When the reaction HN(CH3)2* → N(CH3)2* + H* on Pt(111) is calculated with rev-vdW-DF2, the N–H distance in the transition state, breaking bond is 1.88 angstrom, the imaginary frequency of the transition state (magnitude, rigid slab) is 435 1/cm, the net adsorbate charge at the transition state from Bader analysis is 0.06 e and the zero-point energy correction to the forward activation energy is -0.25 eV.